Simulation summary

Sr2TiNbSe6 (P4/mmm) / SevenNet-l3i5 (machine-learned potential) / formation energy from the elements -1.2 eV atom⁻¹